Simulation summary

Task: estimate the PET-OMAD-S (machine-learned potential) result for LuIn6GaN8 in P3m1.
Answer: energy of formation -0.2 eV/atom

Task: estimate the mBEEF result for WTiSi in Pmmn (remark: doubtful: it includes the strain energy of another functional's geometry).
Answer: energy of formation -0.4 eV/atom